Computed values

A Sn_Ga-Hᵢ pair in hexagonal GaN (charge 0, Cs symmetry, local vibrational mode: the 3rd highest of 3) was studied in RPBE at r2SCAN's lattice, where its harmonic wavenumber (72-site cell, one k-point) equals 1154 cm-1.

Within r2SCAN+rVV10, a loss peak (mostly the O-H stretch of hydrogen-bonded OH bonded to Si; the lower in wavenumber of 2 such) in the infrared difference spectrum (after less before, reacting groups only, field normal to the surface, 20 cm-1 line width) of the step O-H* + SiMe3Cl → O-SiMe3* + HCl on a-SiO₂ surface at a coverage of 4.1 OH/nm² (A_cell = 1.5 nm²) (remark: such values missed their lab check in r2SCAN+rVV10; one small patch, and a learned potential made the glass; the product may have lower forms) is found to have a harmonic wavenumber of 3512 cm-1.

The band of the bend of SiH bonded to three Si (2 modes per cell) at the reacting site after the step SiH2* → SiH* + H* (bridging neighbouring atoms of two dimers in one row (Si and Ge)) on otherwise clean Si(001)-(2×1) surface (A_cell = 2.4 nm²) was studied in r2SCAN+rVV10 (remark: the product may have lower forms), where its harmonic wavenumber (intensity-weighted mean) equals 614 cm-1 and its harmonic wavenumber with D in place of H equals 454 cm-1.

Within HSE06 at r2SCAN's lattice, C on Si's site next to interstitial C in 4H-SiC (P63mc) (4H polytype, charge +1, Cs symmetry, local vibrational mode: the 3rd highest of 7) is found to have a harmonic wavenumber of 1103 cm-1.

Within DFT (PBEsol), the band of the C-H stretch of CH3 bonded to O (one mode per cell) at the reacting site after the step O-H* + Hf(MeCp)2Me(OMe) → O-Hf(MeCp)2(OMe)* + CH4 on hydroxylated α-Al₂O₃(0001) with a bridging OH density of 15.3 nm⁻² (A_cell = 1.4 nm²) (remark: such values missed their lab check in r2SCAN+rVV10; the product may have lower forms) is found to have a harmonic wavenumber of 2934 cm-1.

Within r2SCAN+rVV10, the band of the antisymmetric C-H stretch of CH3 bonded to N (the lower in wavenumber of 2 such; 9 modes per cell) at the reacting site after the step Ge-H* + Hf(NMe2)4 → Ge-Hf(NMe2)3* + HNMe2 on H-terminated Ge(100)-(2×1) (one H per dimer atom) (A_cell = 1.3 nm²) (remark: the product may have lower forms) is found to have a harmonic wavenumber (intensity-weighted mean) of 2988 cm-1, an anharmonic wavenumber (Morse estimate) of 2856 cm-1 and a harmonic wavenumber with D in place of H of 2213 cm-1.

Within r2SCAN+rVV10, the band of the bend of OH bonded to two Hf (the 3rd highest in wavenumber of 5 such; one mode per cell) at the reacting site before the step O-H* + O-HfCl3* → (O)2HfCl2* + HCl (earlier: HfCl4 binds at O-H and loses Cl as HCl) on hydroxylated monoclinic HfO₂(1̄11) slab carrying 2.3 bridging and 2.3 terminal OH groups per square nanometer (A_cell = 1.3 nm²) (remark: such values missed their lab check in r2SCAN+rVV10) is found to have a harmonic wavenumber of 780 cm-1.

The band of the bend of CH bonded to two C and Hf (mixed with the C-C stretch of CH bonded to two C and Hf; the 2nd highest in wavenumber of 5 such; 2 modes per cell) at the reacting site after the step N-H* + HfCp(NMe2)3 → N-Hf(C5H5)(NMe2)2* + HNMe2 on β-phase Si₃N₄ (0001) surface with areal densities of 6.0 NH₂/nm² and 6.0 NH/nm² (A_cell = 1.5 nm²) was studied in rev-vdW-DF2 (remark: such values missed their lab check in r2SCAN+rVV10; the product may have lower forms), where its harmonic wavenumber (intensity-weighted mean) equals 1049 cm-1.